First-principles data

Within DFT (r2SCAN), cadmium at the aluminum position in Y3CuAl3Si2 in P31m (1 in 9) is found to have a density of electronic states g(E) within roughly 0.4 eV on either side of the Fermi level of 0.396 states/eV per atom. Within HISS, LuPd2Au2 in C2/m is found to have a density of electronic states g(E) within roughly 0.4 eV on either side of the Fermi level of 0.321 states/eV per atom. Within DFT-PBEsol, CaNi2In2 in I4/mmm is found to have a density of electronic states g(E) within roughly 0.2 eV on either side of the Fermi level of 0.633 states/eV per atom, an arithmetic mean of the Voigt and Reuss shear moduli of 24.59 GPa, a Young's modulus (Voigt–Reuss–Hill average) of 67.20 GPa, a C11 of 119.7 GPa, a C12 of 54.26 GPa and a C13 of 74.46 GPa. Mn substituting for Co in Ti3IrCo2 in P4/mmm (1 in 8) was studied in DFT-PBEsol, where its substitution energy equals -0.19 eV. MgRh2Si in Cmcm was studied in MGGAC, where its density of electronic states g(E) within roughly 0.2 eV on either side of the Fermi level equals 0.447 states/eV per atom. TlIn4I5 in Immm was studied in MACE-MPA-0 (machine-learned potential) (remark: without LO-TO splitting), where its highest phonon wavenumber at q = 0 (without LO–TO splitting) equals 85 cm^-1. Within hybrid DFT (HSE06), the (10-10) surface of Mo2PtC in P-3m1 (5.0 Å film) is found to have a theoretical band gap of 0.00 eV. Within r²SCAN+D3(BJ), ZrMo2Se4Te2 in Cm is found to have a density of electronic states g(E) within roughly 0.2 eV on either side of the Fermi level of 0.469 states/eV per atom. Within DFT (r2SCAN), a neutral missing cadmium atom (site 4 of 6) in Cd3STe2 in P3m1 (48-atom cell) (remark: doubtful) is found to have a theoretical width of the largest electronic gap close to EF of 0.532 eV. La2NiGaSi2 in Imm2 was studied in DFT-PBEsol, where its density of electronic states g(E) within roughly 0.2 eV on either side of the Fermi level equals 0.699 states/eV per atom. a Ti4CrAlN2(11-20) slab in P-6m2 (5.9 Å film) was studied in DFT (r2SCAN) (remark: doubtful), where its theoretical band gap equals 0.00 eV. Within DFT (r2SCAN), H substituting for O (3-fold site) in LaAlGeO5 in C2/c (1 in 20) is found to have a lattice parameter a of 6.655 angstrom, a b-axis lattice constant of 8.956 angstrom, a c of 6.962 angstrom, a mean dopant-site bond length (CN = 2) of 1.882 angstrom and a change in cell volume per atom of 0.844 %.